DFT results

Q: What does PBEsol on rescaled r²SCAN geometries give for intermetallic Os2Al3 (I4/mmm)?
A: The bulk electronic density of states at EF is 0.339 states/(eV atom).